DFT results

Calculations on an O vacancy in the near-interface region of amorphous HfO2 on a single MoS2 layer (6.1 Å into the amorphous HfO2 from interface 2, at a site bonded to 3 Hf) with HISS (remark: one site in one model; one charge is only metastable; the same calculation in HSE06 missed its lab check) yield an energy separation from the monolayer MoS2 VBM up to the (+1/0) transition level of 3.32 eV.